ordered Cd₀.₅Zn₀.₅S₀.₂₅Se₀.₇₅ (space group R3m, no. 160)
functional: Stillinger-Weber (force field)
elastic tensor component C44: 28.93 GPa
νH: 0.284
polycrystalline longitudinal sound velocity: 4.503 km/s
vt (polycrystal): 2.475 km/s
Debye temperature ΘD from the average sound velocity: 283.4 K

TiPt2Cu (space group I4/mmm)
functional: PET-OMAD-S (machine-learned potential)
elastic tensor component C44: 110.9 GPa
νH: 0.311
polycrystalline longitudinal sound velocity: 4.733 km/s
vt (polycrystal): 2.479 km/s
Debye temperature ΘD from the average sound velocity: 342.4 K

NbPdGe (space group I4/mmm)
functional: MACE-MPA-0 (machine-learned potential)
elastic tensor component C44: 47.84 GPa
νH: 0.356
polycrystalline longitudinal sound velocity: 5.229 km/s
vt (polycrystal): 2.471 km/s
Debye temperature ΘD from the average sound velocity: 327.2 K

Al₄AsB₂Sb₅ (space group P3m1, no. 156)
functional: GGA-PBEsol
elastic tensor component C44: 30.82 GPa
νH: 0.269
calculated Vickers hardness (empirical relation): 5.327 GPa
polycrystalline longitudinal sound velocity: 4.905 km/s
vt (polycrystal): 2.760 km/s
Debye temperature ΘD from the average sound velocity: 315.6 K

Na4BaBi2 (space group R-3m)
functional: GGA-PBEsol
elastic tensor component C44: 11.42 GPa
νH: 0.235
polycrystalline longitudinal sound velocity: 2.907 km/s
vt (polycrystal): 1.710 km/s
Debye temperature ΘD from the average sound velocity: 177.2 K

AlCl₆In₂Li (space group Fm-3m, no. 225)
functional: GGA-PBEsol
elastic tensor component C44: 16.42 GPa
νH: 0.283
polycrystalline longitudinal sound velocity: 3.831 km/s
vt (polycrystal): 2.106 km/s
Debye temperature ΘD from the average sound velocity: 247.9 K

ordered Ga₀.₈Al₀.₂As₀.₂P₀.₈ (space group R3m, no. 160)
functional: PET-OMAD-S (machine-learned potential)
elastic tensor component C44: 37.99 GPa
νH: 0.262
calculated Vickers hardness (empirical relation): 6.516 GPa
polycrystalline longitudinal sound velocity: 5.742 km/s
vt (polycrystal): 3.263 km/s
Debye temperature ΘD from the average sound velocity: 393.5 K

MoNb₂Pt (space group Fm-3m, no. 225)
functional: GGA-PBEsol
elastic tensor component C44: 93.77 GPa
direction-averaged Drude plasma frequency: 5.653 eV
⟨ρλ⟩ (orientational average): 6.441 10⁻¹⁶ Ω m²
νH: 0.403

MgAl2Se4 (space group P-42m)
functional: GGA-PBEsol
elastic tensor component C44: 22.17 GPa
νH: 0.298

BeHg₂Te₄Zn (space group R3m, no. 160)
functional: GGA-PBEsol
elastic tensor component C44: 16.81 GPa
νH: 0.326
polycrystalline longitudinal sound velocity: 3.204 km/s
vt (polycrystal): 1.629 km/s
Debye temperature ΘD from the average sound velocity: 175.7 K

InLa₂MgN (space group P4/mmm, no. 123)
functional: PET-OMat-S (machine-learned potential)
elastic tensor component C44: 54.22 GPa
νH: 0.241
polycrystalline longitudinal sound velocity: 4.465 km/s
vt (polycrystal): 2.609 km/s
Debye temperature ΘD from the average sound velocity: 298.1 K

CoSnSi (space group F-43m)
functional: GGA-PBEsol
elastic tensor component C44: 35.24 GPa
direction-averaged Drude plasma frequency: 5.765 eV
⟨ρλ⟩ (orientational average): 9.791 10⁻¹⁶ Ω m²
νH: 0.359
polycrystalline longitudinal sound velocity: 5.110 km/s
vt (polycrystal): 2.393 km/s